Within CCSD(T)//ωB97X-D3(BJ), the gas-phase dissociative electron attachment e⁻ + Se(OH)(OiPr) → Se(OH)⁻ + OiPr (remark: not checked against measurements) is found to have a thermochemical threshold Eth(0 K) of 0.83 eV.

Within HSE06 on r2SCAN geometries, an O atom (neighbours Ga at 2.06 Å (which has 5 O), Zn at 2.12 Å (4 O), In at 2.22 Å (5 O), In at 2.41 Å (4 O), In at 2.55 Å (5 O); 5.05 Å from the defect) at an O vacancy holding one H (charge 0; as H on metal; the missing O was bonded to 1 In, 1 Ga and 1 Zn; nearest metals Zn at 1.4 Å, Ga at 2.0 Å, In at 3.0 Å, In at 3.2 Å and Ga at 3.3 Å) in a-InGaZnO4 obtained at a quenching rate of 270 K ps⁻¹ (remark: not checked against measurements; a learned potential made the glass; it may ionize in a larger cell; this form is never the stable one in HSE06) is found to have a ¹⁷O isotropic hyperfine coupling constant of -94.0 MHz, a smallest-magnitude ¹⁷O A-tensor principal component of -77.0 MHz, an oxygen-17 principal hyperfine parameter A of intermediate magnitude of -78.0 MHz and a principal ¹⁷O hyperfine coupling constant of largest magnitude of -128 MHz.

the conversion of adsorbed CH2C(O)CCO and adsorbed oxygen into adsorbed CHC(O)CCO and adsorbed OH on Ir(211) was studied in rev-vdW-DF2 (remark: not checked against measurements), where its ΔEr (each adsorbed species calculated separately) equals 0.18 eV.

an extra Rh atom in amorphous W2C (relaxed from the largest voids, mean over sites) was studied in r2SCAN meta-GGA (remark: not checked against measurements; a learned potential made the glass; the glass settled further at some sites), where its solution energy referenced to bulk Rh equals 0.39 eV.

Within scalar-relativistic ωB97M-V, an isolated Se⁰–Au⁰ atom pair (energies in the center-of-mass system, collision at zero impact parameter, lowest state found) (remark: not checked against measurements) is found to have a classical turning point at 1000 eV of 0.692 Å and a classical turning point at 3000 eV of 0.509 Å.

Within r2SCAN meta-GGA, an O atom (bonded to 1 In, 2 Ga and 1 Zn; 2.55 Å from the defect) at an O vacancy holding two H (charge 0; as two H on metals; the missing O was bonded to 3 In; nearest metals In at 2.1 Å, In at 2.1 Å, In at 2.1 Å, Ga at 3.2 Å and Zn at 3.7 Å) in amorphous indium gallium zinc oxide with an atomic ratio of In:Ga:Zn = 1:2:1 (remark: not checked against measurements; a learned potential made the glass; with the core hole its sign may differ) is found to have an O 1s binding energy shift in the initial-state approximation, relative to the O mean in the pristine film of 0.33 eV and an O 1s binding energy shift in the initial-state approximation, relative to the same atom without the defect of -0.31 eV.

Within r2SCAN on r2SCAN+rVV10 geometries, a surface N atom (bonded to 2 H and Si, and to Ti of the adsorbate; donating an H bond to N; 0.1 Å above the adsorbate-free surface's top heavy atom) beside intact adsorbed Ti(OiPr)4 on Si3N4(0001) (β phase, NH2: 6.0 nm⁻², NH: 6.0 nm⁻²) (adsorbed at an areal density of 0.67/nm²) is found to have a net Bader charge of the nitrogen atom in the ground state of -1.62 e and a QTAIM charge of N in the presence of the core hole, including the hole's charge of -1.45 e.

Substitutional P on the Al site in corundum (aluminum(III) oxide) (energetically preferred configuration in each charge state) was studied in r2SCAN meta-GGA (remark: not checked against measurements), where its lowest principal value of the elastic dipole tensor for q = +2, EF = E_VBM (positive = expansive) equals -8.9 eV, its elastic dipole tensor, middle principal component, q = +2, EF at VBM, positive if the defect expands the lattice equals -8.9 eV and its maximum principal elastic dipole, charge +2, EF − E_VBM = 0 (positive for expansion) equals 8.7 eV.

H3PO4-assisted water attack on Si(SiH3)3–Cl (molecular model of halogen-etched silicon) with Si–Cl bond rupture in aqueous solution (extra explicit waters: 3, etchant: 1 M, mechanism: associative) was studied in ωB97M-V/SMD//B3LYP-D4 (remark: this method missed its lab check), where its activation free energy at 25 °C (largest rise from the reactants or any earlier minimum) equals 35.8 kJ mol⁻¹, its log10(k_Eyring/s⁻¹) per bond at 25 °C with 1 mol/L etchant equals 6.5 and its decimal logarithm of the second-order Eyring rate coefficient per bond in dm³ mol⁻¹ s⁻¹ at 25 °C and infinite dilution equals 6.5.

Within GGA-PBEsol, tetragonal ZrO2 in P42/nmc with non-compensating O vacancies at 1.56% of the O sites (coherent with the polar phase's (111) plane at 0% biaxial strain, in its own energetically preferred orientation, Zr32O63 simulation cell) (remark: the same calculation in r2SCAN+rVV10 missed its lab check) is found to have an average low-frequency dielectric constant at constant strain of 52.5, an out-of-plane static permittivity at fixed strain, fourfold axis about 55° from the film normal of 53.0, a smallest principal static relative permittivity, strain-clamped of 19.6, a middle eigenvalue of the static dielectric tensor at fixed strain of 66.2 and a highest principal static k value at fixed strain of 71.7.

nitrogen substituting for oxygen in amorphous Ga2O3 (at an O site with original Ga–O bond lengths of 1.85, 1.85 and 1.96 Å) was studied in HISS (remark: a learned potential made the glass; not checked against measurements, and a related check on crystals missed; a single hole may be bound too weakly; one site in one model), where its (+/0) defect level below the bottom of the conduction band equals 2.20 eV, its (0/-) defect level below the bottom of the conduction band equals 1.49 eV, its (+/0) defect level above the top of the valence band equals 2.52 eV and its (0/-) defect level above the top of the valence band equals 3.23 eV.

Within r2SCAN+rVV10, a two-dimensional NbOBr2 monolayer with the NbOI2-type lattice (-4% in-plane biaxial strain, relaxed starting from a polar phase) (remark: this method missed its lab check; it has no polar well) is found to have a polar displacement of the metals along the metal-oxygen chain axis of 0.000 Å.